compound; symmetry; experimental value; functional; formation energy [eV/atom]
Li3TlO2; C2/m; -; r²SCANh; -1.63
indium antimonide; Pmma; InSb (zincblende, F-43m): formation enthalpy -30.5 kJ/mol, or -0.158 eV/atom (300 K); r²SCAN; 0.01